First-principles data

PBE+D3(BJ) run on Bi4Te3Se3 (R-3m) (remark: doubtful: the cell and its end members may not have kept one structure) finished: energy of mixing from Bi2Te3 and Bi2Se3 in the R-3m structure = 8.398 meV/atom